Zr2C (dizirconium carbide) [#164] was studied in r²SCAN, where its mean atomic volume equals 17.5 Å^3/atom. Within SOGGA, PdIn6 [#123] is found to have a mean atomic volume of 23.6 Å^3/atom. Within GGA-PBEsol, Y4CuZnGa2 [#166] (in the unit cell of Sc4CuZnGa2) is found to have a DOS near EF (about ±0.2 eV) of 0.888 states/eV per atom. Within EAM (force field), Ti2Co7 [#69] is found to have a mean atomic volume of 12.6 Å^3/atom. Within GGA-PBEsol, Li2ZnTi3O8 [P213] (+1.6% biaxial strain in the (001) plane) is found to have a mean atomic volume of 10.5 Å^3/atom. Within HSE06+D3, C16H24Cl2N2O4 [#2] (biaxially strained by +2% in the (001) plane) is found to have a calculated Eg^dir of 2.598 eV, an elastic strain energy of 0.064 meV per atom and a mean in-plane stress σ∥ (positive = tensile) of 0.339 GPa. Cs2MnF6 (cesium hexafluoromanganate(IV)) [#164] (biaxially strained by +2% in the (0001) plane) was studied in HSE, where its net magnetic moment μ equals 0.33 Bohr magnetons per atom. HfAgF6 [#148] was studied in RPA@r2SCAN, where its formation energy from the elements equals -2.78 eV per atom. AlGaNb2O8 [#8] (uniaxially strained by -0.5% along [001]) was studied in r²SCAN, where its longest O bond length in the first coordination shell equals 2.200 angstrom and its average lateral strain equals 0.154 %. Within r²SCAN, HfWCSi [#160] (under 5 GPa) is found to have a mean atomic volume of 13.9 Å^3/atom. Within PET-MAD-S 1.6 (machine-learned potential), Mg2SnS2Te [#156] is found to have a mean atomic volume of 22.7 Å^3/atom. Within GGA-PBEsol, Mn3AlTe6 [Pm] (at 1.5 GPa) is found to have a net magnetic moment μ of 0.95 Bohr magnetons per atom. Within HSE12s+SOC, YCuGa [#12] is found to have a calculated band gap of 0.00 eV. Within GGA-PBEsol, Zr2N2O [#139] is found to have an ε(0) of 15.0. Within mBEEF, CuZrP2 [#129] is found to have a formation energy from the elements of -0.76 eV per atom. Ni2CuSn [#216] was studied in GGA-PBEsol, where its DOS near EF (about ±0.2 eV) equals 0.547 states/eV per atom and its Fermi velocity averaged over the Fermi surface equals 6.237 10⁵ m/s.